According to r²SCAN, monoclinic Ag$_2$Zn$_3$Al$_2$ in C2/m, monoclinic has a hyperbolic bandwidth of 0.00 eV and a ⟨ε$_2$^inter⟩ (800–2500 nm) of 52.